DFT (r2SCAN) gives Al11PtLa (C2/m, No. 12) a smallest aluminum–aluminum separation d_min of 2.60 Å, a distance between the nearest platinum and aluminum atoms of 2.60 Å and a distance between the nearest lanthanum and aluminum atoms of 3.32 Å.

DFT (r2SCAN) predicts that Zr6C2O3N (C2/m, No. 12) has a bulk modulus of 214 GPa.

DFT (r2SCAN) gives SmEuCuS3 (Pnma) a maximum sphere-projected spin moment m_s without 4f moments on Sm of 6.82 μB and an energy change from the most favourable altermagnetic order to the most favourable competing order of -0.4 meV per magnetic atom.

r²SCAN+rVV10 gives Y8GeTe4Se3 (R-3m, No. 166) a Ge-site V_zz of 0.16 ×10²¹ V/m², an asymmetry parameter η of the Ge EFG tensor of 0.00, a magnitude of C_Q(Ge) of 0.744 MHz, a maximum germanium nuclear quadrupole resonance (NQR) frequency of 0.124 MHz, a Se-site V_zz of 1.27 ×10²¹ V/m² and an asymmetry parameter η of the Se EFG tensor of 0.45.

DFT (r2SCAN) gives Li2As (P-62c, No. 190) a ρ × λ (worst axis) of 388 ×10⁻¹⁶ Ω m².

DFT (r2SCAN) gives ZrSe2O8 (Pnma, No. 62) a cell volume per atom of 13.2 A^3/atom.

DFT (r2SCAN) predicts that Al2Ga5Ag (P1, No. 1) (remark: metallic, and in good metals electrons carry most of the heat) has a K/μ of 3.14, a v_l of 4.06 km s⁻¹, a transverse acoustic velocity of 1.92 km s⁻¹, an average sound speed v_avg of 2.16 km s⁻¹, a θ_D of 247 K and a minimal lattice thermal conductivity (k_min) of 0.65 W m-1 K-1.

DFT (r2SCAN) gives Sc6Ge2P3Se (C2/m, No. 12) a distance between the nearest scandium and phosphorus atoms of 2.63 Å, a distance between the nearest scandium and germanium atoms of 2.73 Å and a distance between the nearest scandium and selenium atoms of 2.77 Å.